At the scalar-relativistic r2SCAN level, a free pair of neutral zinc and lutetium atoms (lowest electronic state found, spin-unrestricted) (remark: spin-contaminated, so the true ground state's may differ) shows a Nα − Nβ at R = 2.2 Å of 1 and a Nα − Nβ at R = 2.4 Å of 1.
According to scalar-relativistic MP2, a free pair of neutral lithium and cobalt atoms (lowest electronic state found, spin-unrestricted) (remark: unlike r2SCAN's) has a Nα − Nβ at R = 1 Å of 0.00.
According to scalar-relativistic r2SCAN, a free pair of neutral palladium and gold atoms (lowest electronic state found, spin-unrestricted) has a Nα − Nβ at R = 1.1 Å of 5, a Nα − Nβ at R = 1.2 Å of 5, a Nα − Nβ at R = 1.4 Å of 1, a Nα − Nβ at R = 1.5 Å of 1, a Nα − Nβ at R = 1.6 Å of 1 and a Nα − Nβ at R = 1.8 Å of 1.
According to scalar-relativistic Hartree-Fock, a free pair of neutral iron and niobium atoms (lowest electronic state found, spin-unrestricted) (remark: unlike r2SCAN's) has a Nα − Nβ at R = 0.5 Å of 3.
At the scalar-relativistic MP2 level, a free pair of neutral chromium and antimony atoms (lowest electronic state found, spin-unrestricted) (remark: unlike r2SCAN's) shows a Nα − Nβ at R = 1.2 Å of 1.
At the scalar-relativistic MP2 level, a free pair of neutral nickel and zirconium atoms (lowest electronic state found, spin-unrestricted) (remark: unlike r2SCAN's) shows a Nα − Nβ at R = 1.6 Å of 0.00.
According to scalar-relativistic r2SCAN, a free pair of neutral manganese and yttrium atoms (lowest electronic state found, spin-unrestricted) has a Nα − Nβ at R = 1.4 Å of 0.00, a Nα − Nβ at R = 1.5 Å of 2 and a Nα − Nβ at R = 1.6 Å of 2.
At the scalar-relativistic CCSD(T) level, an isolated pair of neutral Cr and As atoms (lowest electronic state found, spin-unrestricted) (remark: unlike r2SCAN's) shows a Nα − Nβ at R = 1.3 Å of 3.
At the scalar-relativistic r2SCAN level, an isolated pair of neutral Li and Ar atoms (lowest electronic state found, spin-unrestricted) shows a Nα − Nβ at R = 2 Å of 1, a Nα − Nβ at R = 2.2 Å of 1, a Nα − Nβ at R = 2.4 Å of 1, a Nα − Nβ at R = 2.6 Å of 1, a Nα − Nβ at R = 2.8 Å of 1 and a Nα − Nβ at R = 3 Å of 1.
At the scalar-relativistic r2SCAN level, a free pair of neutral fluorine and cadmium atoms (lowest electronic state found, spin-unrestricted) shows a Nα − Nβ at R = 0.5 Å of 1, a Nα − Nβ at R = 0.6 Å of 1, a Nα − Nβ at R = 0.7 Å of 1, a Nα − Nβ at R = 0.8 Å of 1, a Nα − Nβ at R = 0.9 Å of 1 and a Nα − Nβ at R = 1 Å of 1.
At the scalar-relativistic r2SCAN level, a free pair of neutral calcium and zinc atoms (lowest electronic state found, spin-unrestricted) shows a Nα − Nβ at R = 3 Å of 0.00 and a Nα − Nβ at R = 3.25 Å of 0.00.
At the scalar-relativistic r2SCAN level, a free pair of neutral yttrium and tungsten atoms (lowest electronic state found, spin-unrestricted) (remark: spin-contaminated, so the true ground state's may differ) shows a Nα − Nβ at R = 1.8 Å of 1 and a Nα − Nβ at R = 2.2 Å of 3.
At the scalar-relativistic LDA level, a free pair of neutral boron and lanthanum atoms (lowest electronic state found, spin-unrestricted) (remark: unlike r2SCAN's) shows a Nα − Nβ at R = 0.15 Å of 0.00 and a Nα − Nβ at R = 2 Å of 0.00.
At the scalar-relativistic Hartree-Fock level, a free pair of neutral aluminum and mercury atoms (lowest electronic state found, spin-unrestricted) (remark: unlike r2SCAN's) shows a Nα − Nβ at R = 1.3 Å of 3, a Nα − Nβ at R = 1.4 Å of 3 and a Nα − Nβ at R = 1.5 Å of 3.
At the scalar-relativistic r2SCAN level, an isolated pair of neutral Sb and Re atoms (lowest electronic state found, spin-unrestricted) (remark: spin-contaminated, so the true ground state's may differ) shows a Nα − Nβ at R = 0.45 Å of 0.00, a Nα − Nβ at R = 1.8 Å of 0.00, a Nα − Nβ at R = 2.2 Å of 2 and a Nα − Nβ at R = 2.4 Å of 4.
At the scalar-relativistic LDA level, an isolated pair of neutral Cu and Zr atoms (lowest electronic state found, spin-unrestricted) (remark: unlike r2SCAN's) shows a Nα − Nβ at R = 0.6 Å of 3.
According to scalar-relativistic MP2, a free pair of neutral chromium and osmium atoms (lowest electronic state found, spin-unrestricted) (remark: less sure, as one determinant describes the pair poorly; unlike r2SCAN's) has a Nα − Nβ at R = 1.4 Å of 0.00, a Nα − Nβ at R = 1.5 Å of 0.00 and a Nα − Nβ at R = 1.6 Å of 0.00.
At the scalar-relativistic Hartree-Fock level, an isolated pair of neutral Se and Cd atoms (lowest electronic state found, spin-unrestricted) (remark: unlike r2SCAN's) shows a Nα − Nβ at R = 0.4 Å of 2, a Nα − Nβ at R = 0.7 Å of 2, a Nα − Nβ at R = 2.2 Å of 2 and a Nα − Nβ at R = 2.4 Å of 2.
At the scalar-relativistic r2SCAN level, a free pair of neutral potassium and ruthenium atoms (lowest electronic state found, spin-unrestricted) shows a Nα − Nβ at R = 0.25 Å of 3, a Nα − Nβ at R = 0.3 Å of 3, a Nα − Nβ at R = 0.35 Å of 3, a Nα − Nβ at R = 0.4 Å of 1, a Nα − Nβ at R = 0.45 Å of 1 and a Nα − Nβ at R = 0.5 Å of 1.
At the scalar-relativistic r2SCAN level, a free pair of neutral chromium and iridium atoms (lowest electronic state found, spin-unrestricted) shows a Nα − Nβ at R = 1.3 Å of 3, a Nα − Nβ at R = 1.4 Å of 3, a Nα − Nβ at R = 1.5 Å of 3, a Nα − Nβ at R = 1.6 Å of 3 and a Nα − Nβ at R = 1.8 Å of 3.
According to scalar-relativistic r2SCAN, a free pair of neutral helium and cadmium atoms (lowest electronic state found, spin-unrestricted) has a Nα − Nβ at R = 2.2 Å of 0.00, a Nα − Nβ at R = 2.4 Å of 0.00, a Nα − Nβ at R = 2.6 Å of 0.00, a Nα − Nβ at R = 2.8 Å of 0.00, a Nα − Nβ at R = 3 Å of 0.00 and a Nα − Nβ at R = 3.25 Å of 0.00.
At the scalar-relativistic r2SCAN level, a free pair of neutral fluorine and strontium atoms (lowest electronic state found, spin-unrestricted) shows a Nα − Nβ at R = 1.6 Å of 1 and a Nα − Nβ at R = 1.8 Å of 1.
According to scalar-relativistic r2SCAN, an isolated pair of neutral Cr and Nb atoms (lowest electronic state found, spin-unrestricted) has a Nα − Nβ at R = 1.2 Å of 1, a Nα − Nβ at R = 1.3 Å of 1, a Nα − Nβ at R = 1.4 Å of 1, a Nα − Nβ at R = 1.5 Å of 1 and a Nα − Nβ at R = 1.6 Å of 1.
At the scalar-relativistic r2SCAN level, a free pair of neutral technetium and antimony atoms (lowest electronic state found, spin-unrestricted) shows a Nα − Nβ at R = 0.35 Å of 2, a Nα − Nβ at R = 0.4 Å of 2, a Nα − Nβ at R = 0.45 Å of 2, a Nα − Nβ at R = 0.5 Å of 6, a Nα − Nβ at R = 0.6 Å of 2 and a Nα − Nβ at R = 0.7 Å of 0.00.